1. NiCo3Fe4 (space group Pmmm, no. 47): PBEsol electronic DOS in a window of about ±0.2 eV centered on the Fermi energy 1.002 states/eV per atom, spin polarisation in the vicinity of the Fermi level -70.99 %, max. atomic spin moment ms 2.698 μ_B, E_MAE (easy axis > 0) -0.006 meV per atom, E_MCA/V (easy axis positive) -0.091 MJ/m³, element-resolved orbital moment for the most magnetic element 0.054 μ_B
2. MoV5C4 (space group P4/m, no. 83): v2-sregTM electronic DOS in a window of about ±0.2 eV centered on the Fermi energy 0.484 states/eV per atom
3. Ge3Si4C3 (space group Cm, no. 8), at p = 8 GPa: r2SCAN (remark: doubtful: the cell's symmetry or starting geometry may have kept it from a lower structure) electronic DOS in a window of about ±0.2 eV centered on the Fermi energy 0.131 states/eV per atom
4. Fe3Pd2Co3 (space group P3m1, no. 156): HSE12s electronic DOS in a window of about ±0.2 eV centered on the Fermi energy 0.372 states/eV per atom, spin polarisation in the vicinity of the Fermi level -43.24 %, max. atomic spin moment ms 3.488 μ_B
5. Zr2Ta3CN4 (space group P3m1, no. 156): BEEF-vdW electronic DOS in a window of about ±0.2 eV centered on the Fermi energy 0.553 states/eV per atom
6. NbZrSe4 (space group P2/m, no. 10), +1.5% uniaxial strain parallel to [001]: v2-sregTM electronic DOS in a window of about ±0.2 eV centered on the Fermi energy 0.454 states/eV per atom
7. PbY3C (space group Pm-3m, no. 221): HSE06 electronic DOS in a window of about ±0.2 eV centered on the Fermi energy 0.380 states/eV per atom
8. Al2B2N3As (space group R3m, no. 160), with the lattice vectors of Ga2B2N3As: TASK electronic DOS in a window of about ±0.2 eV centered on the Fermi energy 0.043 states/eV per atom
9. Pd3Mg (space group Pmmn, no. 59), at p = 12 GPa: vdW-DF3-opt1 electronic DOS in a window of about ±0.2 eV centered on the Fermi energy 0.710 states/eV per atom
10. GeSi8C (space group R3m, no. 160), -4.5% uniaxial strain parallel to [11-20]: SCAN electronic DOS in a window of about ±0.2 eV centered on the Fermi energy 0.071 states/eV per atom
11. InGeTe2 (space group P4/mmm, no. 123): SCAN electronic DOS in a window of about ±0.2 eV centered on the Fermi energy 0.490 states/eV per atom, average electron speed at the Fermi level 5.688 10⁵ m/s
12. Ag2W2NbTi3 (space group Pmm2, no. 25), at p = 3 GPa: HSE12 electronic DOS in a window of about ±0.2 eV centered on the Fermi energy 0.700 states/eV per atom
13. SnIrS4 (space group P2/m, no. 10): HSE06+D3(BJ) electronic DOS in a window of about ±0.2 eV centered on the Fermi energy 0.249 states/eV per atom
14. Hg2MgTe3 (space group P-3m1, no. 164): LAK electronic DOS in a window of about ±0.2 eV centered on the Fermi energy 0.525 states/eV per atom
15. NiPt3 (space group P63/mmc, no. 194), at p = 8 GPa: PBEsol (remark: doubtful) electronic DOS in a window of about ±0.2 eV centered on the Fermi energy 1.712 states/eV per atom
16. Hf2Pd3Au4 (space group C2/m), +1.6% uniaxial strain along [010]: PBEsol electronic DOS in a window of about ±0.2 eV centered on the Fermi energy 0.326 states/eV per atom, E(ε) − E(0) 1.541 meV per atom, uniaxial normal stress (compression negative) 1.809 GPa